First-principles data

At the DD-PBE0 level, Cl_O in amorphous In-Ga-Zn-O (In:Ga:Zn = 4:2:3) (at an O site originally bonded to In at 2.10 Å, In at 2.11 Å, In at 2.18 Å, Fermi level at the conduction band minimum, against ½Cl2 and ½O2) (remark: a learned potential made the glass; not checked against measurements; one site in one model; may include the glass's own relaxation) shows an E_f (q = +1) of 1.20 eV.